First-principles data

Calculations on the reaction CuH* → Cu* + H* on Al/Cu-terminated θ-CuAl2(101) with rev-vdW-DF2 yield a Cu-H bond length in the transition state (breaking bond) of 2.28 angstrom, a TS imaginary mode frequency with a frozen slab (absolute value) of 207 cm-1, a q_Bader(ads) at the TS of -1.44 e and a zero-point energy correction to the forward activation energy of -0.04 eV.